Calculated properties

Task: estimate the RPBE result for Cu diffusion along the coincidence interface of Ru(0001) with bcc Ta(110) (matched at 6:5 surface cells, rotated by 19.5°, Ta strained by 0.2% and -1.8%) (remark: the same calculation in r2SCAN missed its lab check; an idealized interface; metastable, as the host can rebuild around the defect; may depend on the cell's width).
Answer: Em^[01-10] (Cu interstitial/interstitialcy) 1.15 eV